Simulation summary

rhombohedral RuCuO2 [R-3m, no. 166] by DFT (r2SCAN) -> theoretical density 7.27 g cm⁻³, energy above the convex hull of competing phases 141 meV/atom, cohesive energy E_c 4.72 eV per atom, density of states at the Fermi energy 0.32 per eV per atom
monoclinic TiSrSiO5 [C2/c, no. 15] by DFT (r2SCAN) -> theoretical density 4.15 g cm⁻³, energy above the convex hull of competing phases 4 meV/atom, cohesive energy E_c 6.47 eV per atom
NaZrSe2 [R-3m] by r2SCAN+rVV10 -> theoretical density 5.09 g cm⁻³, energy above the convex hull of competing phases 15 meV/atom, cohesive energy E_c 4.67 eV per atom, density of states at the Fermi energy 0.41 per eV per atom
hexagonal lithium azide [P6/mmm, no. 191] by DFT (r2SCAN) -> theoretical density 1.41 g cm⁻³, energy above the convex hull of competing phases -6 meV/atom, cohesive energy E_c 4.15 eV per atom, density of states at the Fermi energy 0.38 per eV per atom; vs measured: LiN3 (monoclinic, C2/m): density = 1.83 g/cm³